DFT results

We ran r²SCAN on an In atom (bonded to 5 O; 2.80 Å from the defect) at interstitial H (charge -1; as a hydroxyl; nearest metals Zn at 2.3 Å, Zn at 2.4 Å, Zn at 2.4 Å, Zn at 2.5 Å and In at 2.8 Å) in indium zinc oxide (amorphous, 1 In per 5 Zn) (remark: not checked against measurements; a learned potential made the glass; it may ionize in a larger cell; metals trap two of the electrons, and in HSE06 such forms are almost never as stable as charge +1; without the cell's charged background, about 0.2 eV higher per unit of positive charge; with the core hole its sign may differ) and found that its In 1s XPS binding energy shift (initial-state approximation) referenced to the mean of all In sites in the defect-free film is 0.46 eV and its In 1s BE shift (initial state only, same atom, defective minus pristine) is 0.01 eV.
We ran r²SCAN on one phosphorus atom captured by a single vacancy in cubic iridium (Fm-3m) (P coordinated by 12 Ir) (remark: rough, from a coarse k-mesh) and found that its relaxation volume ΔV_rel is 0.3 Å3.
When the aqueous cleavage of the Si-H bond of SiH(SiH3)2-H (a cluster model of silicon) by HF2⁻ (3 further explicit waters, etchant at 1 mol/L, associative path) is calculated with ωB97M-V/SMD//B3LYP-D4 (remark: this method missed its lab check), the ΔG(separated reactants → reactant complex) at 25 °C is 30.0 kJ/mol, the free energy of activation from the separated reactants to the first transition state at 25 °C (Si–F bond formation with 2 hydrogen transfers) is 70.8 kJ/mol, the Gibbs free energy of the intermediate (adduct) relative to the separated reactants at 25 °C is 63.9 kJ/mol, the ΔG_TS2 (Si-H breaking + H transfer, T = 25 °C, relative to the free reactants) is 76.8 kJ/mol and the relative Gibbs energy of the post-reaction complex (25 °C, separated reactants as zero) is -45.0 kJ/mol.
We ran r2SCAN+rVV10 on the reaction SiH2(g) + H* → SiH3* (insertion in a surface bond) at a surface Ga atom on H/GaN(0001) (H on 3 of every 4 surface atoms, 1.05 nm² slab cell) (remark: not checked against measurements; a structure isn't fully relaxed) and found that its E_ads of the unreacted molecule (negative = bound) is -1.88 eV and its ΔE_rxn from the separated reactants to the product is -2.98 eV.
When the reaction Si-Si + HF → Si-F + H-Si of one molecule with one Si-Si bond in a-Si:H with 10 at.% H (H12Si108 model) (one site selected for a low TS, d(Si–Si) = 2.49 Å, neighbors: 4 Si (attacked atom), 4 Si (leaving atom), angles to the bond at the leaving atom = 82°, 111°, 132°) is calculated with PBE0-D3(BJ) on r2SCAN+rVV10 geometries (remark: a learned potential made the glass; the highest of 2 saddles), the theoretical HOMO–LUMO gap of the transition-state cell at Γ is 2.17 eV.
We ran B2GP-PLYP-D3(BJ)//ωB97X-D3(BJ) on gaseous TiCl3(OtBu) (name: (tert-butoxo)trichlorotitanium) (remark: not checked against measurements) and found that its ionisation energy (vertical) is 10.96 eV, its vertical EA is 1.19 eV, its adiabatic electron affinity (AEA) is 1.92 eV and its vertical detachment energy (VDE) of the anion is 2.45 eV.
When La,Sc-codoped polar orthorhombic (Pca2_1) Hf0.5Zr0.5O2 with La on 6.25% and Sc on 6.25% of the cation sites and compensating vacancies on 3.12% of the O sites (no applied stress, one SQS realization with cell contents Hf14Zr14La2Sc2O62) is calculated with r2SCAN+rVV10 (remark: the polar phase is strongly distorted), the unit-cell volume per cation site is 34.10 Å3 and the average polar distortion amplitude per anion, measured from the fluorite positions is 0.198 Å.
When the gas-phase dissociative electron attachment e⁻ + C3H6 → C2H3⁻ + CH3 (parent molecule: propene) is calculated with r2SCAN-D4//ωB97X-D3(BJ) (remark: not checked against measurements), the thermodynamic threshold energy at 0 K is 3.49 eV.
We ran LAK on r2SCAN geometries on a Ga atom (bonded to 4 O; 3.54 Å from the defect) at an O vacancy (charge 0; the missing O was bonded to 3 In and 1 Zn; nearest metals Zn at 1.7 Å, In at 1.8 Å, In at 2.6 Å, In at 3.1 Å and In at 3.3 Å) in melt-quenched amorphous InGaZnO4 (quench rate 3 K/ps) (remark: such values missed their lab check; a learned potential made the glass; the sign means little, as η is near 1) and found that its nuclear quadrupole coupling constant C_Q of ⁷¹Ga is -11.0 MHz.
When the reaction O-H* + MoO2Cl2 → O-MoO2Cl* + HCl at a full inhibitor layer of (diethylamino)trimethylsilane (bound by SiMe3(NEt2) + H* → SiC3H9* + C4H11N; 2.8 per nm²) on a-SiO2 (4.1 OH/nm²) (A = 1.45 nm² per cell) is calculated with r2SCAN+rVV10 (remark: one patch of a glass that a learned potential made; the slab has a lower form), the partial charge of the reacting O atom at the transition state from Bader analysis is -1.40 e, the partial charge of the reacting H atom at the transition state from Bader analysis is 0.52 e, the partial charge of the reacting Mo atom at the transition state from Bader analysis is 2.54 e and the partial charge of the reacting Cl atom at the transition state from Bader analysis is -0.58 e.
When an isolated slab with 6 metal-atom layers built from bulk ferroelectric Pca21 HfO2 in the (001) orientation (bulk P ∥ c, 2 HF/face taken up in a 26 Å² cell, P+ and P− faces as cut) is calculated with r2SCAN+rVV10 (remark: not checked against measurements; the film left that phase as it relaxed, and what it became depends on the search), the effective coordination number in cation layer 1, counted from the positively polarized surface is 6.9, the effective coordination number in cation layer 2, counted from the positively polarized surface is 6.8, the effective coordination number in cation layer 3, counted from the positively polarized surface is 6.7, the effective coordination number in cation layer 4, counted from the positively polarized surface is 6.7, the effective coordination number in cation layer 5, counted from the positively polarized surface is 6.8 and the effective coordination number in cation layer 6, counted from the positively polarized surface is 6.8.
We ran r2SCAN+rVV10 + harmonic transition-state theory on rescaled rev-vdW-DF2 geometries and vibrations on nitrogen ingress at the (110) face of tungsten (adsorbed nitrogen at 5.3 atoms per nm² (3 per cell), only the most loosely bound atom leaving the adlayer, from its most favorable surface site to its most favorable site at most 2.15 Å below the surface) (remark: not checked against measurements) and found that its log10 k (k in s⁻¹) at 200 °C is -19.2, its log10 k (k in s⁻¹) at 300 °C is -13.7 and its log10 k (k in s⁻¹) at 400 °C is -9.8.
When the aqueous conversion of [Cd(H2PO4)(H2O)5]⁺ (octahedral, singlet, ligand bound by 1 phosphoryl O, protonated at phosphoryl O ×2) to [Cd(H2PO4)(H2O)6]⁺ (pentagonal bipyramidal, singlet, ligand bound by 1 phosphoryl O, protonated at phosphoryl O ×2) (balanced by liquid water; ligand, in any protonation state: phosphate) is calculated with PBE0-D3(BJ)/SMD//B3LYP-D4 with no outer waters (remark: not checked against measurements), the standard ΔG at 25 °C is 19.7 kJ/mol.
When a system of two uncharged Pt atoms in free space (lowest-lying state found, central collision (b = 0), energy in the centre-of-mass frame) is calculated with scalar-relativistic ωB97M-V (remark: not checked against measurements; lacks spin-orbit coupling, which matters here), the closest-approach distance at 1 eV is 1.909 Å, the closest-approach distance at 3 eV is 1.842 Å, the closest-approach distance at 10 eV is 1.695 Å, the closest-approach distance at 30 eV is 1.502 Å and the closest-approach distance at 100 eV is 1.253 Å.
We ran PBEsol on BaTiO3 (perovskite, 8 f.u. cell, 1 Y in place of Ti, 1 F in place of O) (stress-free P1 cell, most stable ordering found, pseudocubic frame with a ≤ b ≤ c) (remark: not checked against measurements; includes local shifts around the defects) and found that its average polar displacement of Ti along a is 0.119 Å, its mean polar displacement Δ_Ti along b is 0.048 Å and its mean polar off-centring of titanium along the c axis is 0.069 Å.
We ran ωB97M-V//ωB97X-D3(BJ) on gaseous GeMeBr (name: bromo(methyl)germanium) and found that its spin multiplicity of the ground state is 1.